Calculations on CdHgSeTe [R3m] (+3% biaxial strain in the (0001) plane) with r²SCAN yield a strain component in the direction normal to (0001) of -2.490 %.
Calculations on Ag1 Au2 In6 Ni3 [No. 148] (+3% isotropic strain within the (0001) plane) with r²SCAN yield a strain component in the direction normal to (0001) of -1.902 %.
Calculations on Se4 Sn2 Te2 Zr1 [No. 156] (-0.75% isotropic strain within the (0001) plane) with r2SCAN+D3(BJ) yield a strain component in the direction normal to (0001) of 0.617 %.
Calculations on TeO3 [R-3c] (-1% biaxial strain in the (0001) plane) with r²SCAN yield a strain component in the direction normal to (0001) of 0.623 %.
Calculations on As1 Ga2 P1 [No. 156] (+1% isotropic strain within the (0001) plane) with r²SCAN yield a strain component in the direction normal to (0001) of -0.327 %.
With r²SCAN, we obtain for alpha-AgAlO2 (-1.6% isotropic strain within the (0001) plane) a strain component in the direction normal to (0001) of 0.422 %.
With HSE, we obtain for Si1 Sn1 [No. 186] (-1% isotropic strain within the (0001) plane) a strain component in the direction normal to (0001) of 0.410 %.
Calculations on InAl3P2As2 [R3m] (-1% biaxial strain in the (0001) plane) with r²SCAN yield a strain component in the direction normal to (0001) of 0.523 %.